Calculated properties

## ferroelectric orthorhombic hafnia, complex formed by the H interstitial and Ti incorporated on the Hf sublattice, charge -3, spin 1, about C1 symmetry, nucleus: Hf with 7 O at 2.06 to 2.23 Å, 3.37 Å from the atom with the most spin
PBEsol on HSE06 geometries results
remark: the electron may be partly the host's own
atomic spin population (Voronoi partitioning): 0.021 electrons